Relaxed structures from a DFT study of Cr on In's site in InAlP2 (P-4m2)

They can include metastable forms and reference structures, such as a clean host or a free molecule. Learned potentials proposed many of the starting structures, and made any amorphous part.

A periodic cell (Al12CrIn11P24, charge +3), relaxed in r2SCAN:
48
Lattice="-4.0164 -8.0328 -5.6938 4.0164 -8.0328 5.6938 -8.0328 4.0164 5.6938" pbc="T T T"
Al -6.076 -6.075 -2.862
P -2.02 -12.018 -1.559
P -6.024 -8.05 -1.556
P -2.067 -4.069 -1.582
P -6.064 -4.042 -1.597
P -2.031 -8.053 -1.538
In -4.022 -12.02 -0.001
In -4.036 -8.038 0.025
In -8.026 -4.03 0.033
In -4.07 -4.048 -0.006
Cr -0.024 -0.001 0.005
P -0.019 -14.284 1.378
P 0.006 -1.8 1.36
P -8.021 -6.049 1.539
P -8.033 -1.995 1.526
P -4.028 -2.03 1.54
P -4.032 -10.06 1.612
P 0.024 -10.044 1.582
P -4.004 -6.032 1.575
P 0.033 -6.017 1.573
Al -10.006 -5.99 2.819
Al -6.012 -6.005 2.846
Al -1.98 -6 2.841
Al -10.022 -2.07 2.817
Al -6.038 -2.026 2.836
Al -2.031 -1.974 2.814
Al -6.053 -9.986 2.862
Al -1.996 -10.039 2.852
P -1.937 -8.017 4.119
P -6.018 -4.01 4.137
P -1.965 -3.981 4.097
P -6.027 -0.014 4.139
P -5.981 -8.013 4.162
P -6.309 -12.042 4.338
P 2.241 -8.041 4.304
In -8.01 -7.997 5.646
In -3.989 -3.991 5.646
In -8.06 -0.04 5.629
In -3.946 -8.017 5.688
In -8.017 -4.017 5.686
In -4.021 -0.012 5.687
In -0.006 -8.027 5.752
P -4.01 -5.992 7.222
P -3.997 -2.02 7.248
P -0.048 -5.98 7.269
Al -5.984 -6.073 8.541
Al -2.065 -6.064 8.549
Al -5.978 -1.964 8.543

A periodic cell (Al12CrIn11P24, charge +3, atomic moments summing to 3 μB), relaxed in r2SCAN with forces of up to 0.12 eV/Å left:
48
Lattice="-4.0164 -8.0328 -5.6938 4.0164 -8.0328 5.6938 -8.0328 4.0164 5.6938" pbc="T T T"
Al -6.023 -6.059 -2.876
P -2.005 -12.009 -1.559
P -6.033 -8.05 -1.561
P -2.036 -4.062 -1.576
P -6.06 -4.05 -1.578
P -2.007 -8.045 -1.538
In -4.028 -8.053 -0.016
In 0.01 -8.029 0.017
In -8.072 -4.033 -0.023
In -4.044 -4.039 -0.04
Cr -0.013 -0.001 0.014
P -0.012 -14.202 1.423
P -0.01 -1.868 1.415
P -8.027 -2.01 1.542
P -4.021 -2.029 1.543
P -4.031 -10.063 1.617
P 0.026 -10.049 1.589
P -8.034 -6.028 1.555
P -4.005 -6.039 1.571
P 0.036 -6.011 1.576
Al -10.057 -5.996 2.81
Al -6.025 -6.027 2.847
Al -1.977 -6.02 2.84
Al -10.045 -2.052 2.807
Al -6.021 -2.013 2.837
Al -2.007 -1.987 2.8
Al -6.063 -10.03 2.894
Al -1.983 -10.043 2.862
P -1.955 -8.025 4.137
P -6.038 -4.018 4.137
P -1.984 -3.994 4.107
P -6.038 -0.005 4.126
P -6.009 -8.019 4.152
P -6.215 -12.041 4.261
P 2.178 -8.027 4.258
In -4.008 -3.988 5.633
In -8.019 -8.024 5.679
In -3.979 -8.02 5.654
In 0.035 -8.026 5.704
In 0.002 -4.006 5.663
In -8.04 -0.005 5.665
In -4.027 -0.003 5.662
P -4.012 -6.011 7.247
P -0.029 -5.995 7.28
P -4.014 -1.999 7.257
Al -5.989 -6.031 8.574
Al -2.043 -6.011 8.576
Al -5.994 -1.992 8.578

A periodic cell (Al12CrIn11P24, charge +1, atomic moments summing to 1.9 μB), relaxed in r2SCAN:
48
Lattice="-4.0164 -8.0328 -5.6938 4.0164 -8.0328 5.6938 -8.0328 4.0164 5.6938" pbc="T T T"
Al -6.05 -6.061 -2.87
P -2.017 -12.018 -1.567
P -6.027 -8.04 -1.556
P -2.046 -4.053 -1.577
P -6.054 -4.045 -1.58
P -2.02 -8.042 -1.537
In -4.015 -12.034 0.004
In -4.035 -8.045 0.024
In -8.058 -4.032 0.009
In -4.048 -4.032 -0.005
Cr -0.009 -0.002 0.002
P -0.017 -14.2 1.42
P -0.008 -1.866 1.417
P -8.022 -6.036 1.547
P -8.032 -2.012 1.533
P -4.027 -2.021 1.538
P -4.032 -10.056 1.591
P 0.017 -10.047 1.579
P -4.002 -6.025 1.555
P 0.032 -6.014 1.571
Al -10.031 -5.989 2.815
Al -6.009 -6.02 2.843
Al -1.989 -6.012 2.844
Al -10.041 -2.055 2.814
Al -6.03 -2.02 2.839
Al -2.021 -1.979 2.816
Al -6.056 -10.026 2.875
Al -2.005 -10.047 2.856
P -5.996 -8.021 4.146
P -1.956 -8.025 4.13
P -6.02 -4.018 4.134
P -1.98 -3.99 4.111
P -6.026 -0.012 4.131
P -6.201 -12.048 4.257
P 2.165 -8.03 4.255
In -8.016 -8.028 5.664
In -3.975 -8.031 5.687
In 0.022 -8.023 5.731
In -8.019 -4.017 5.692
In -4 -3.999 5.667
In -8.043 -0.004 5.653
In -4.021 0 5.685
P -4.014 -6.013 7.224
P -4.004 -2.003 7.237
P -0.038 -5.998 7.264
Al -5.987 -6.043 8.554
Al -2.058 -6.032 8.563
Al -5.977 -1.989 8.556

A periodic cell (Al12CrIn11P24, charge -1, atomic moments summing to 3.1 μB), relaxed in r2SCAN with forces of up to 0.10 eV/Å left:
48
Lattice="-4.0164 -8.0328 -5.6938 4.0164 -8.0328 5.6938 -8.0328 4.0164 5.6938" pbc="T T T"
Al -2.042 -10.026 -2.852
Al -5.991 -6.046 -2.865
Al -2.016 -6.027 -2.85
P -1.997 -12.064 -1.571
P -6.028 -4.031 -1.563
P -2.01 -4.01 -1.554
P -6.04 -8.034 -1.534
P -1.997 -8.028 -1.535
In -3.993 -12.064 -0.005
In -4.017 -8.032 0.003
In 0.009 -8.034 0.015
In -8.093 -4.012 -0.046
In -4.024 -4.006 0
In -0.009 -3.921 0.026
Cr -0.005 -0.005 0.006
P 0.027 -14.204 1.524
P 0.008 -10.078 1.532
P -4.006 -10.049 1.543
P 0.01 -5.997 1.546
P -8.039 -2.012 1.54
P -0.028 -1.858 1.537
P -8.055 -6.005 1.55
P -4.021 -6.02 1.557
P -4.02 -1.999 1.56
Al -6.021 -10.071 2.839
Al -1.995 -10.057 2.837
Al -6.043 -6.023 2.841
Al -1.999 -6.029 2.844
Al -6.038 -1.992 2.841
Al -2 -2.002 2.849
P -6.023 -8.044 4.12
P -1.987 -8.044 4.128
P -6.027 -4.009 4.132
P -1.999 -4.022 4.139
P -6.045 0.026 4.133
P -6.122 -12.027 4.165
P 2.098 -8.059 4.169
In -8.021 -8.127 5.704
In -4.006 -8.038 5.675
In 0.063 -8.038 5.666
In -4.013 -4.014 5.686
In -4.04 0.017 5.696
P -4.016 -6.03 7.224
P 0.01 -6.033 7.245
P -4.016 -2.001 7.229
Al -6.022 -6.009 8.542
Al -2.012 -5.977 8.541
Al -6.012 -2.054 8.553

A periodic cell (Al12CrIn11P24, charge -3, atomic moments summing to 2.3 μB), relaxed in r2SCAN with forces of up to 0.21 eV/Å left:
48
Lattice="-4.0164 -8.0328 -5.6938 4.0164 -8.0328 5.6938 -8.0328 4.0164 5.6938" pbc="T T T"
P -3.999 -6.29 -4.174
Al -5.971 -6.052 -2.87
Al -2.045 -10.019 -2.849
Al -2.04 -6.04 -2.848
P -1.991 -12.066 -1.581
P -6.005 -4.027 -1.571
P -1.985 -3.999 -1.565
P -6.042 -8.032 -1.527
P -1.992 -8.033 -1.516
In -8.102 -4.008 -0.084
In -4.018 -8.041 0.01
In 0.014 -8.034 0.032
In -3.999 -4.004 -0.014
In -0.003 -12.185 0.074
In -0.001 -3.874 0.082
P 0.018 -10.057 1.548
P -8.056 -5.998 1.543
P 0.01 -6.007 1.549
P -8.052 -2.021 1.543
P -0.001 -1.744 1.536
P -4.011 -10.06 1.555
P -4.023 -6.019 1.555
P -4.014 -1.994 1.558
Al -6.039 -10.085 2.848
Al -1.989 -10.048 2.835
Al -6.05 -6.034 2.836
Al -1.999 -6.042 2.838
Al -6.041 -1.993 2.828
Al -1.975 -1.978 2.828
Al 2.025 -9.993 2.869
Al 2.015 -6.075 2.866
P -6.048 -8.052 4.119
P -2.013 -8.044 4.133
P -6.032 -4.015 4.12
P -1.991 -4.019 4.111
P -6.05 0.02 4.122
P -6.172 -12.046 4.168
P 2.145 -8.033 4.199
In 0.069 -8.027 5.647
In -4.033 -8.046 5.675
Cr 4.008 -8.04 5.688
In -4.006 -4.015 5.664
In 0.028 -4.036 5.677
In -4.05 0.018 5.691
P -4.02 -6.024 7.215
P -4.025 -2.008 7.221
P 0.014 -6.031 7.255
Al -2.014 -5.983 8.536

A periodic cell (Al12CrIn11P24, charge -3, atomic moments summing to 3.4 μB), relaxed in r2SCAN with forces of up to 0.11 eV/Å left:
48
Lattice="-4.0164 -8.0328 -5.6938 4.0164 -8.0328 5.6938 -8.0328 4.0164 5.6938" pbc="T T T"
Al -2.056 -10.05 -2.857
Al -5.975 -6.016 -2.868
Al -2.052 -6.012 -2.86
P -1.987 -12.069 -1.558
P -2.001 -8.03 -1.551
P -6.031 -8.028 -1.549
P -6.038 -4.011 -1.546
P -1.999 -3.999 -1.549
In -8.129 -4.012 -0.057
In -3.994 -12.068 -0.003
In 0.005 -12.137 0.044
In -4.015 -8.037 -0.004
In -0.002 -8.031 0.009
Cr -12.034 -4.017 0.002
In -4.017 -3.997 -0.003
In -0.005 -3.926 0.049
P 0.006 -14.163 1.53
P 0.01 -10.052 1.543
P -4.01 -10.046 1.549
P -8.06 -6.008 1.546
P 0.002 -6.012 1.547
P -8.055 -2.016 1.545
P 0.002 -1.898 1.533
P -4.023 -6.021 1.557
P -4.007 -1.992 1.564
Al -1.995 -10.046 2.841
Al -6.05 -6.034 2.836
Al -2 -6.034 2.845
Al -6.038 -1.995 2.831
Al -1.96 -2.004 2.828
Al -6.032 -10.093 2.853
Al 2.013 -9.998 2.871
Al 2.007 -6.075 2.87
P -6.141 -12.056 4.143
P -6.038 -8.05 4.12
P -1.991 -8.04 4.14
P -6.028 -4.016 4.123
P -2.002 -4.023 4.135
P -6.046 0.014 4.127
P 2.134 -8.036 4.166
In 0.101 -8.031 5.646
In -4.018 -8.042 5.676
In -4.012 -4.022 5.689
In -4.033 0.011 5.685
P -4.019 -6.036 7.23
P 0.022 -6.04 7.245
P -4.025 -2.004 7.229
Al -1.999 -5.986 8.539

A periodic cell (Al12CrIn11P24, charge -2, atomic moments summing to 3.6 μB), relaxed in r2SCAN:
48
Lattice="-4.0164 -8.0328 -5.6938 4.0164 -8.0328 5.6938 -8.0328 4.0164 5.6938" pbc="T T T"
Al -2.06 -10.051 -2.865
Al -5.975 -6.015 -2.875
Al -2.056 -6.012 -2.867
P -1.988 -12.065 -1.558
P -6.027 -8.029 -1.554
P -2.005 -8.031 -1.559
P -1.999 -4.003 -1.551
P -6.036 -4.012 -1.549
In -8.114 -4.012 -0.05
In -3.994 -12.067 -0.004
In 0.004 -12.129 0.041
In -4.013 -8.037 -0.008
In -0.008 -8.033 0.006
Cr -12.037 -4.016 0
In -4.016 -3.998 -0.008
In -0.003 -3.934 0.042
P 0.003 -14.154 1.521
P -4.013 -10.046 1.546
P 0.008 -10.049 1.542
P -8.056 -6.014 1.545
P 0 -6.014 1.543
P -8.049 -2.014 1.547
P -0.001 -1.907 1.522
P -4.021 -6.02 1.551
P -4.008 -1.996 1.558
Al -1.997 -10.045 2.84
Al -6.046 -6.033 2.836
Al -2 -6.034 2.844
Al -6.033 -1.999 2.833
Al -1.959 -2.007 2.823
Al -6.03 -10.093 2.86
Al 2.008 -9.997 2.875
Al 2.002 -6.074 2.874
P -6.035 -8.046 4.125
P -1.994 -8.039 4.142
P -6.026 -4.018 4.132
P -2.004 -4.023 4.138
P -6.041 0.01 4.13
P -6.128 -12.054 4.159
P 2.119 -8.035 4.172
In -4.018 -8.038 5.683
In 0.091 -8.031 5.652
In -4.01 -4.021 5.696
In -4.025 0.006 5.684
P -4.019 -6.034 7.238
P 0.016 -6.037 7.244
P -4.025 -2.002 7.235
Al -1.999 -5.982 8.549

A periodic cell (Al12CrIn11P24, atomic moments summing to 2.6 μB), relaxed in r2SCAN with forces of up to 0.12 eV/Å left:
48
Lattice="-4.0164 -8.0328 -5.6938 4.0164 -8.0328 5.6938 -8.0328 4.0164 5.6938" pbc="T T T"
Al -2.017 -10.017 -2.834
Al -6.024 -6.043 -2.839
Al -2.015 -6.044 -2.83
P -1.995 -12.051 -1.56
P -2.035 -4.017 -1.551
P -6.037 -8.031 -1.528
P -2.007 -8.034 -1.512
P -6.069 -4.028 -1.548
In -3.995 -12.053 0.003
In -4.028 -8.04 0.03
In -8.136 -4.02 -0.021
In -4.048 -4.014 0.01
In -0.009 -3.939 0
P 0.002 -14.206 1.526
P 0.023 -5.994 1.549
P -8.053 -2.012 1.539
P 0.005 -1.846 1.508
P -4.02 -10.059 1.577
P 0.013 -10.075 1.552
P -8.054 -6.016 1.551
P -4.012 -6.022 1.568
P -4.01 -1.999 1.555
Al -6.056 -10.059 2.841
Al -1.996 -10.055 2.849
Al -6.036 -6.025 2.839
Al -1.984 -6.018 2.843
Al -6.039 -2.007 2.829
Al -1.995 -1.98 2.846
P -6.012 -8.045 4.123
P -1.941 -8.036 4.128
P -6.028 -4.014 4.125
P -1.977 -4.003 4.123
P -6.048 0.007 4.119
P -6.218 -12.059 4.17
P 2.183 -8.043 4.154
In -8.01 -8.108 5.696
In -3.981 -8.052 5.66
In 0.101 -8.031 5.683
Cr 3.997 -8.02 5.703
In -8.015 -4.018 5.709
In -4.005 -4.009 5.658
In -4.046 0.02 5.683
P -4.015 -6.034 7.191
P -4.015 -1.998 7.206
P 0 -6.023 7.253
Al -5.994 -6.035 8.524
Al -2.041 -6.018 8.52
Al -5.99 -2.011 8.531

A periodic cell (Al12CrIn11P24, charge +2, atomic moments summing to 1.4 μB), relaxed in r2SCAN with forces of up to 0.16 eV/Å left:
48
Lattice="-4.0164 -8.0328 -5.6938 4.0164 -8.0328 5.6938 -8.0328 4.0164 5.6938" pbc="T T T"
Al -6.028 -6.053 -2.882
P -2.005 -12.013 -1.566
P -6.03 -8.035 -1.557
P -2.022 -4.056 -1.567
P -6.059 -4.043 -1.57
P -2.013 -8.039 -1.546
In -4.007 -12.034 -0.028
In -4.026 -8.043 -0.016
In 0.001 -8.034 0.012
In -8.078 -4.035 -0.017
In -4.035 -4.034 -0.038
P -0.012 -14.189 1.427
P -0.001 -1.867 1.433
P -8.021 -6.036 1.547
P -8.038 -2.018 1.533
P -4.036 -10.057 1.611
P 0.026 -10.05 1.578
P -4 -6.032 1.575
P 0.041 -6.012 1.571
P -4.029 -2.02 1.553
Al -1.987 -10.046 2.847
Al -10.039 -5.991 2.82
Al -1.969 -6.018 2.842
Al -10.053 -2.048 2.819
Al -6.038 -2.025 2.839
Al -2.004 -1.977 2.805
Al -6.071 -10.026 2.875
Al -6.015 -6.027 2.851
P -1.964 -8.029 4.144
P -6.032 -4.02 4.14
P -1.983 -3.988 4.113
P -6.03 -0.017 4.135
P -6.007 -8.025 4.155
P 2.154 -8.026 4.235
P -6.196 -12.049 4.258
In -4.004 -4.004 5.648
In -8.027 -8.041 5.684
In -3.987 -8.025 5.68
In 0.044 -8.022 5.696
Cr 3.994 -8.03 5.697
In -8.039 0.011 5.678
In -4.024 -0.005 5.671
P -4.016 -6.005 7.234
P -4.012 -2.011 7.232
P -0.037 -5.993 7.284
Al -5.993 -6.046 8.567
Al -2.062 -6.033 8.569
Al -5.982 -1.985 8.566

A periodic cell (Al12CrIn11P24, charge +2, atomic moments summing to 2.5 μB), relaxed in r2SCAN with forces of up to 0.11 eV/Å left:
48
Lattice="-4.0164 -8.0328 -5.6938 4.0164 -8.0328 5.6938 -8.0328 4.0164 5.6938" pbc="T T T"
Al -6.037 -6.058 -2.875
P -2.007 -12.016 -1.563
P -6.033 -8.04 -1.552
P -2.037 -4.053 -1.573
P -6.061 -4.045 -1.571
P -2.011 -8.042 -1.54
In -4.012 -12.033 -0.019
In -4.029 -8.046 -0.002
In -8.073 -4.032 -0.009
In -4.045 -4.032 -0.026
Cr -0.012 -0.001 0.015
P -0.015 -14.199 1.425
P -0.003 -1.868 1.42
P -8.024 -6.035 1.547
P -8.037 -2.014 1.535
P -4.029 -10.056 1.608
P 0.024 -10.046 1.581
P -4 -6.028 1.571
P 0.038 -6.013 1.575
P -4.026 -2.02 1.55
Al -10.037 -5.991 2.821
Al -6.014 -6.022 2.844
Al -1.975 -6.014 2.84
Al -10.049 -2.054 2.822
Al -6.036 -2.02 2.837
Al -2.008 -1.978 2.807
Al -6.061 -10.031 2.876
Al -1.99 -10.047 2.852
P -6.001 -8.023 4.147
P -1.959 -8.027 4.138
P -6.027 -4.019 4.136
P -1.985 -3.988 4.114
P -6.033 -0.012 4.128
P -6.212 -12.048 4.257
P 2.18 -8.029 4.252
In -8.017 -8.027 5.674
In -3.981 -8.033 5.673
In 0.036 -8.021 5.707
In -8.024 -4.016 5.702
In -4.005 -4 5.651
In -8.045 -0.006 5.662
In -4.031 -0.001 5.669
P -4.017 -6.013 7.226
P -4.007 -2.002 7.237
P -0.035 -5.996 7.279
Al -5.991 -6.043 8.563
Al -2.063 -6.029 8.563
Al -5.981 -1.987 8.565

A periodic cell (Al24CrIn23P48, charge +1, atomic moments summing to 2 μB), relaxed in r2SCAN:
96
Lattice="0 8.0328 11.3876 8.0328 -12.0491 0 8.0328 12.0491 0" pbc="T T T"
In 4.022 -4.022 -0.001
In 12.04 -4.021 0
In 3.979 0.003 0.009
In 8.03 0.007 0.006
In 12.08 0.001 0.012
Cr 16.054 0.001 0.015
In 4.021 4.023 0.004
In 8.031 4.044 0.003
In 12.045 4.024 0.004
P 8.033 -10.204 1.463
P 8.032 -6.068 1.538
P 4.018 -2.009 1.543
P 8.031 -2.021 1.539
P 12.044 -2.011 1.546
P 4.018 2.01 1.548
P 12.046 2.011 1.549
P 8.029 6.075 1.549
P 8.03 10.201 1.455
P 8.032 2.029 1.555
P 4.014 6.026 1.554
P 12.046 6.026 1.556
Al 6.024 -6.038 2.838
Al 10.035 -6.038 2.839
Al 6.027 -2.007 2.841
Al 10.031 -2.009 2.843
Al 2.019 1.967 2.837
Al 14.044 1.965 2.835
Al 6.019 6.044 2.847
Al 10.037 6.042 2.847
Al 6.011 10.076 2.83
Al 10.05 10.079 2.829
Al 6.022 2.017 2.856
Al 10.038 2.014 2.856
P 6.023 -4.023 4.127
P 10.042 -4.024 4.13
P 6.02 -0.002 4.141
P 10.041 -0.003 4.142
P 1.992 3.992 4.119
P 6.019 4.037 4.146
P 10.044 4.032 4.146
P 14.071 3.991 4.116
P 6.037 8.062 4.126
P 10.025 8.065 4.122
P 2.015 -0.008 4.171
P 14.047 -0.01 4.168
In 8.03 -4.014 5.677
In 4.037 -0.008 5.722
In 8.03 0.01 5.687
In 12.025 -0.005 5.719
In 3.998 4.017 5.692
In 8.032 4.023 5.697
In 12.064 4.015 5.69
In 4.015 8.044 5.683
In 8.032 8.04 5.695
In 12.048 8.046 5.677
In 8.029 12.046 5.712
In 8.03 16.052 5.684
P 8.03 -6.024 7.223
P 8.033 -2.01 7.229
P 8.03 2.009 7.242
P 8.028 6.033 7.246
P 8.031 14.062 7.247
P 4.012 2.014 7.25
P 12.048 2.014 7.251
P 3.984 6.043 7.257
P 12.072 6.045 7.25
P 3.991 10.023 7.275
P 8.031 10.034 7.256
P 12.07 10.015 7.276
Al 6.024 2.013 8.539
Al 10.035 2.014 8.538
Al 6.011 6.027 8.539
Al 10.044 6.028 8.537
Al 6.023 14.056 8.542
Al 10.036 14.054 8.544
Al 6.063 -2 8.56
Al 10.001 -2.004 8.561
Al 1.966 6.02 8.556
Al 14.09 6.023 8.551
Al 6.015 10.043 8.55
Al 10.044 10.042 8.552
P 6.02 0.001 9.84
P 10.047 0.001 9.837
P 2.012 4.016 9.837
P 6.021 4.018 9.83
P 10.042 4.02 9.83
P 14.049 4.021 9.835
P 5.995 8.033 9.841
P 10.068 8.032 9.842
P 6.023 12.053 9.839
P 10.041 12.051 9.841
P 1.828 8.032 9.943
P 14.229 8.035 9.937
In 8.036 -0.044 11.369
In 8.031 3.996 11.378
In 8.031 16.11 11.366

A periodic cell (Al24CrIn23P48, charge -1, atomic moments summing to 3.2 μB), relaxed in r2SCAN:
96
Lattice="0 8.0328 11.3876 8.0328 -12.0491 0 8.0328 12.0491 0" pbc="T T T"
In 8.046 -8.15 0.029
In 4.004 -4.003 0.002
In 8.032 -4.04 0.008
In 12.055 -4.007 0.002
In 4.013 4.007 -0.001
In 8.036 4.043 0.003
In 12.062 4.003 -0.001
In 8.023 8.152 0.03
Cr 8.037 12.053 0.02
P 8.034 -6.075 1.537
P 3.997 -1.991 1.545
P 12.051 -2.001 1.55
P 4.016 1.999 1.548
P 8.036 2.016 1.544
P 12.067 1.991 1.544
P 4.017 6.022 1.546
P 12.05 6.022 1.543
P 8.03 6.073 1.536
P 8.003 10.195 1.549
P 8.064 -10.193 1.55
P 8.027 -2.014 1.55
Al 6.025 -6.035 2.842
Al 10.039 -6.033 2.843
Al 6.006 -2.005 2.836
Al 10.043 -2.007 2.839
Al 2.003 2 2.849
Al 6.02 2.008 2.839
Al 10.053 2.006 2.831
Al 14.092 1.982 2.831
Al 6.025 6.029 2.844
Al 10.036 6.035 2.839
Al 6.031 10.047 2.85
Al 10.003 10.067 2.833
P 6.023 -4.018 4.131
P 10.04 -4.019 4.133
P 6.026 0.002 4.141
P 10.04 0.004 4.138
P 2.018 4.015 4.145
P 6.028 4.017 4.14
P 10.041 4.017 4.13
P 14.062 4.002 4.13
P 6.019 8.029 4.146
P 10.037 8.045 4.13
P 2.023 0.003 4.165
P 14.052 -0.003 4.161
In 8.035 -8.028 5.689
In 8.031 -4.018 5.69
In 4.023 -0.006 5.712
In 8.033 -0.004 5.695
In 12.048 0.001 5.7
In 4.019 4.024 5.704
In 8.037 4.019 5.693
In 12.053 4.016 5.683
In 4.014 8.031 5.698
In 8.033 8.034 5.689
In 12.043 8.035 5.688
In 8.036 12.05 5.697
P 8.027 -6.027 7.234
P 8.035 -2.011 7.235
P 8.033 2.01 7.246
P 12.044 2.012 7.247
P 8.029 6.026 7.244
P 12.041 6.021 7.232
P 4.02 10.042 7.242
P 8.037 10.037 7.247
P 8.032 14.061 7.248
P 4.021 2.01 7.257
P 4.008 6.029 7.256
P 12.061 10.03 7.254
Al 10.043 -2.039 8.543
Al 6.02 6.029 8.548
Al 10.039 6.029 8.542
Al 14.049 6.054 8.54
Al 6.025 10.036 8.542
Al 10.046 10.035 8.545
Al 6.023 14.07 8.548
Al 6.039 -2.066 8.562
Al 6.028 1.992 8.557
Al 10.038 2 8.552
Al 1.991 6.076 8.56
Al 10.037 14.076 8.554
P 6.042 -0.029 9.838
P 10.04 -0.016 9.833
P 1.993 4.043 9.84
P 6.025 4.011 9.841
P 10.039 4.015 9.839
P 14.061 4.033 9.834
P 6.014 8.034 9.844
P 10.056 8.031 9.844
P 6.028 12.053 9.834
P 10.045 12.053 9.835
P 14.163 8.003 9.864
P 1.909 8.058 9.863
In 3.942 8.04 11.348
In 12.127 8.023 11.348
In 8.034 8.032 11.379

A periodic cell (Al24CrIn23P48, charge -2, atomic moments summing to 3.6 μB), relaxed in r2SCAN:
96
Lattice="0 8.0328 11.3876 8.0328 -12.0491 0 8.0328 12.0491 0" pbc="T T T"
In 8.033 -8.12 0.048
In 4.003 -4.003 0.004
In 8.034 -4.024 0.015
In 12.065 -4.002 0.005
Cr 0.003 0.012 0.019
In 4.004 4.003 0.003
In 8.034 4.025 0.008
In 12.062 4.003 0.002
In 8.033 8.124 0.05
P 8.032 -10.129 1.534
P 4.002 1.994 1.55
P 4.016 6.024 1.55
P 8.033 6.034 1.548
P 12.049 6.023 1.548
P 8.031 10.14 1.529
P 8.031 -6.035 1.552
P 3.999 -1.995 1.55
P 8.032 -2.004 1.558
P 12.065 -1.995 1.552
P 8.032 2.004 1.551
P 12.064 1.995 1.55
Al 6.005 -2.005 2.84
Al 10.055 -2.004 2.841
Al 1.958 2.01 2.823
Al 6.01 2.002 2.836
Al 10.053 2.005 2.835
Al 14.105 2.013 2.825
Al 10.036 6.022 2.849
Al 6.074 10.039 2.826
Al 9.987 10.041 2.823
Al 6.025 -6.021 2.854
Al 10.036 -6.022 2.852
Al 6.027 6.021 2.85
P 6.025 -4.009 4.147
P 10.044 -4.01 4.145
P 2.01 0.001 4.138
P 6.025 0.002 4.146
P 10.042 0.004 4.144
P 14.059 0.003 4.14
P 2.013 4.019 4.146
P 6.024 4.006 4.144
P 10.045 4.009 4.143
P 14.056 4.02 4.148
P 6.02 8.026 4.147
P 10.046 8.028 4.145
In 8.034 -8.02 5.697
In 8.035 -4.017 5.709
In 4.001 -0.006 5.694
In 8.033 -0.01 5.703
In 12.065 -0.005 5.691
In 4.013 4.025 5.7
In 8.035 4.018 5.697
In 12.055 4.026 5.703
In 4.021 8.03 5.708
In 8.034 8.031 5.689
In 12.044 8.03 5.706
In 8.035 12.047 5.685
P 4.019 2.007 7.248
P 12.045 2.007 7.248
P 4.012 10.045 7.247
P 8.033 10.039 7.248
P 12.053 10.042 7.248
P 8.032 14.054 7.246
P 8.033 -6.028 7.252
P 8.032 -2.007 7.251
P 8.032 2.011 7.251
P 4.015 6.02 7.255
P 8.033 6.025 7.252
P 12.05 6.024 7.256
Al 6.019 6.033 8.55
Al 6.019 10.033 8.542
Al 10.044 10.032 8.543
Al 6.026 -2.061 8.576
Al 10.037 -2.06 8.574
Al 6.022 1.997 8.557
Al 10.04 1.995 8.558
Al 10.044 6.033 8.551
Al 2.004 6.073 8.576
Al 14.06 6.073 8.576
Al 6.024 14.069 8.552
Al 10.038 14.07 8.552
P 6.038 -0.013 9.84
P 10.028 -0.014 9.84
P 1.995 4.027 9.842
P 6.028 4.016 9.843
P 10.041 4.016 9.843
P 14.072 4.026 9.841
P 6.011 8.035 9.849
P 6.026 12.048 9.838
P 10.041 12.048 9.837
P 1.898 8.032 9.867
P 10.057 8.034 9.851
P 14.171 8.031 9.868
In 3.918 8.033 11.344
In 12.149 8.032 11.344
In 8.034 8.032 11.377

A periodic cell (Al24CrIn23P48, atomic moments summing to 2.6 μB), relaxed in r2SCAN:
96
Lattice="0 8.0328 11.3876 8.0328 -12.0491 0 8.0328 12.0491 0" pbc="T T T"
In 8.031 -8.14 0.017
In 8.032 -4.046 0.005
Cr 16.058 0.009 0.013
In 8.037 4.055 0.003
In 8.035 8.146 0.01
P 8.035 -10.208 1.548
P 8.034 -6.085 1.541
P 4 -1.995 1.545
P 8.032 -2.019 1.543
P 12.065 -1.995 1.545
P 4.003 1.999 1.546
P 8.031 2.029 1.546
P 12.065 1.997 1.545
P 4.016 6.024 1.538
P 12.046 6.025 1.539
P 8.032 6.092 1.54
P 8.028 10.214 1.535
Al 6.02 -6.031 2.835
Al 10.043 -6.031 2.839
Al 6.015 -1.996 2.832
Al 10.047 -1.998 2.832
Al 6.014 2.012 2.839
Al 10.048 2.013 2.835
Al 6.022 6.034 2.84
Al 10.039 6.037 2.841
Al 2.005 1.978 2.859
Al 14.061 1.981 2.858
Al 6.03 10.066 2.857
Al 10.031 10.069 2.851
P 6.027 -4.012 4.119
P 10.039 -4.013 4.122
P 6.017 0.006 4.14
P 10.048 0.007 4.135
P 2.005 4.005 4.127
P 6.023 4.025 4.142
P 10.04 4.024 4.139
P 14.063 4.007 4.125
P 6.039 8.04 4.135
P 10.03 8.048 4.132
P 2.018 -0.006 4.183
P 14.045 -0.004 4.181
In 8.03 -4.016 5.674
In 4.03 -0.005 5.721
In 8.034 0.016 5.673
In 12.032 -0.006 5.717
In 4.007 4.023 5.695
In 8.033 4.024 5.699
In 12.056 4.02 5.689
In 4.016 8.037 5.677
In 8.035 8.037 5.699
In 12.051 8.038 5.677
In 8.031 12.041 5.719
In 8.033 16.049 5.677
P 8.031 -6.038 7.209
P 8.032 -1.995 7.206
P 8.033 2.009 7.241
P 4.003 6.041 7.247
P 12.053 6.038 7.241
P 8.029 14.059 7.249
P 4.02 2.015 7.252
P 12.046 2.014 7.25
P 8.028 6.033 7.255
P 4.001 10.022 7.258
P 8.031 10.029 7.265
P 12.063 10.02 7.258
Al 6.055 -2.023 8.533
Al 10.007 -2.02 8.534
Al 6.029 2.004 8.547
Al 10.036 2.002 8.545
Al 1.978 6.037 8.533
Al 6.011 6.025 8.549
Al 10.045 6.023 8.547
Al 14.077 6.039 8.525
Al 6.023 14.066 8.549
Al 10.037 14.063 8.544
Al 6.012 10.038 8.552
Al 10.049 10.041 8.551
P 6.036 -0.016 9.83
P 10.028 -0.014 9.836
P 2.001 4.029 9.83
P 6.022 4.012 9.842
P 10.042 4.011 9.841
P 14.068 4.037 9.83
P 5.982 8.032 9.849
P 10.074 8.032 9.846
P 6.025 12.053 9.839
P 10.049 12.055 9.84
P 1.826 8.033 9.86
P 14.236 8.03 9.856
In 4.006 4.027 11.386
In 12.057 4.027 11.385
In 3.913 8.034 11.365
In 8.029 8.037 11.384
In 12.144 8.033 11.361
In 4.01 12.041 11.385
In 12.062 12.042 11.386
